Simulation summary

Task: estimate the DFT-HSE06 result for missing O atom with F added, near the boundary of amorphous HfO2 on amorphous Al2O3 (0.9 Å into the amorphous Al2O3 from interface 1) (remark: one site in one model; a lower structure may be missing; not checked against measurements).
Answer: ΔE of the passivation reaction with F2 molecules as reference, E_F = midgap of a-HfO2 (ΔE < 0 exothermic) -5.41 eV and ΔE of the reaction defect + HF → passivated defect + 1/2 H2 at E_F = midgap of amorphous HfO2 (ΔE < 0 exothermic) -2.51 eV